TaTi3Co12 (Immm, orthorhombic) / EAM (force field) / Voigt–Reuss–Hill shear modulus: 56.13 GPa / Young's modulus (Voigt–Reuss–Hill average): 151.3 GPa / ω_max(Γ) of the simulation cell: 338.4 cm^-1 / mixing energy relative to TiCo3 and TaCo3 in the I4/mmm structure: -4.331 meV per atom / VRH Poisson's ratio: 0.348 / longitudinal wave velocity of the polycrystalline aggregate: 5.316 km s⁻¹